DFT results

At the BLYP level, Ni replacing Ir in Ir₂Ta₂La (I4/mmm) (10% Ni doping) shows a N(E) within ~0.4 eV of E_F of 0.694 states/eV per atom.

At the r2SCAN+D4 level, Bi₂ZnSr (I4/mmm) (remark: doubtful) shows a N(E) within ~0.4 eV of E_F of 0.178 states/eV per atom.

According to vdW-DF-cx, Mo replacing Ni in L12 Ni₃Mn (Pm-3m) (16.7% Mo doping) (remark: doubtful: the average over energy may be far from the value at the Fermi level itself, and can even change the other way) has a N(E) within ~0.4 eV of E_F of 1.007 states/eV per atom and a DOS spin polarization near E_F of -8.13 %.

At the vdW-DF3-opt1 level, Fe substituting for Rh (next to 6 Rh and 6 Ru) in Ru4Rh3Ni (P-6m2) (16.7% Fe) shows a N(E) within ~0.4 eV of E_F of 1.237 states/eV per atom.

At the AM05 level, La substituting for Sr in SrPtPd2As (C2/m) (1 in 6) shows a N(E) within ~0.4 eV of E_F of 0.470 states/eV per atom.

At the HSEsol level, a neutral Ti-on-Mo antisite (site 3 of 3) in TiMo3S6Se2 (Pm) (24-atom cell) shows a N(E) within ~0.4 eV of E_F of 0.373 states/eV per atom.

According to r²SCAN, 1T-NbTe₂ has a N(E) within ~0.4 eV of E_F of 0.558 states/eV per atom.

According to r²SCAN, Nb replacing Ti in ordered Zr₀.₅Ti₀.₅B₂ (P6/mmm) (25% Nb doping) has a N(E) within ~0.4 eV of E_F of 0.155 states/eV per atom.

According to r²SCAN, a neutral W antisite on the Ta site in W₅Ta₃ (Im-3m) (32-atom host supercell) has a N(E) within ~0.4 eV of E_F of 0.480 states/eV per atom.

According to rMS-RPBEl, a neutral Zr vacancy in Zr2ZnN (P63/mmc) (32-atom cell) has a N(E) within ~0.4 eV of E_F of 0.513 states/eV per atom.

According to r2SCAN+SOC, Cu₄Zr₃Si₄ (C2/m) has a N(E) within ~0.4 eV of E_F of 0.398 states/eV per atom.

According to HISS, a neutral Ta vacancy in SnFe₃Ta₂ (P6₃/mmc) (36-atom host supercell) has a N(E) within ~0.4 eV of E_F of 0.455 states/eV per atom, a DOS spin polarization near E_F of -4.68 %, a M_tot per cell of 47.89 Bohr magnetons and a maximum local spin moment of 3.109 Bohr magnetons.

According to TPSS, Cu₄ScLa (P6/mmm) has a N(E) within ~0.4 eV of E_F of 0.708 states/eV per atom.

According to r²SCAN, W substituting for Sc in Sc3RuGa3Ge2 (P31m) (1 in 9) has a N(E) within ~0.4 eV of E_F of 0.300 states/eV per atom.

According to HSE06, a neutral Sc vacancy in CuIrSc₂ (Fm-3m) (32-atom host supercell) has a N(E) within ~0.4 eV of E_F of 0.473 states/eV per atom.

At the HSE06 level, a neutral Ti vacancy (site 1 of 2) in CrTi₃N₄ (Pmmm) (32-atom host supercell) shows a N(E) within ~0.4 eV of E_F of 0.217 states/eV per atom, a DOS spin polarization near E_F of -44.85 %, a M_tot per cell of 9.836 Bohr magnetons and a maximum local spin moment of 2.453 Bohr magnetons.